- cubic rhodium (Rh) (Fm3̄m, no. 225), (111) cleavage through a layer of substitutional Cr on Rh sites, Cr areal density 4.0 nm⁻², i.e. 1 per 4 in-plane primitive cells, uncharged cell, interlayer spacing 2.19 Å at the cut: r2SCAN+rVV10 on r2SCAN geometries (remark: the same calculation in r2SCAN missed its lab check; r2SCAN probably overstates the clean faces' magnetism) change in the relaxed work of separation per Cr atom (its segregation energy from the crystal to the new surface, negative if it embrittles) 0.04 eV, relative change in the relaxed work of separation (from the pure crystal's) 0.4 %